With LAK on r2SCAN geometries, we obtain for an O atom (bonded to 2 In and 2 Zn; 3.45 Å from the defect) at interstitial H (charge +1; as a hydroxyl; nearest metals In at 2.6 Å, Zn at 2.6 Å, In at 2.7 Å, In at 2.8 Å and Ga at 3.2 Å) in amorphous In-Ga-Zn-O (In:Ga:Zn = 4:1:1) (remark: such values missed their lab check; a learned potential made the glass) a quadrupole coupling C_Q of ¹⁷O of 1.86 MHz.